| formula | space group | functional | ZrAuIn–ZrCuIn mixing energy (F4̄3m endmembers as reference) [meV/atom] |
|---|---|---|---|
| Zr₂CuAuIn₂ | P4̄m2, #115 | r2SCAN | 12.32 |
| Zr₄Cu₃AuIn₄ | P4̄3m, #215 | r2SCAN | 10.19 |